{"compound": "Zr2TiAg", "space_group": "P42/mmc", "method": "PET-MAD-S 1.6 (machine-learned potential)", "shear modulus (Hill average) [GPa]": 39.81, "Young's modulus (Hill average) [GPa]": 105.7, "elastic constant C11 [GPa]": 177.8, "elastic constant C12 [GPa]": 62.06, "elastic constant C13 [GPa]": 66.35, "elastic constant C33 [GPa]": 172.4}
{"compound": "Hf2Te2Se5S3", "space_group": "P1, No. 1", "method": "rVV10", "energy of formation [eV per atom]": -0.71}
{"compound": "HfZrN2O", "space_group": "I4mm, No. 107", "method": "r2SCAN meta-GGA", "energy of formation [eV per atom]": -2.39}
{"compound": "Tl3BiSe4", "space_group": "I4/mmm", "method": "r2SCAN meta-GGA", "calculated band gap [eV]": 0.00}